{"formula": "Cd2Sn2S3Se", "sg": "P4/mmm", "xc": "MACE-MPA-0 (machine-learned potential)", "shear modulus (VRH average) [GPa]": 20.74, "VRH Young's modulus [GPa]": 55.03, "C11 [GPa]": 94.39, "C12 [GPa]": 29.32, "C13 [GPa]": 33.83, "C33 [GPa]": 92.60}
{"formula": "CoI3", "sg": "C2/m", "xc": "rev-vdW-DF2", "shear modulus (VRH average) [GPa]": 12.58, "VRH Young's modulus [GPa]": 31.41, "Poisson's ratio (Voigt–Reuss–Hill average)": 0.248}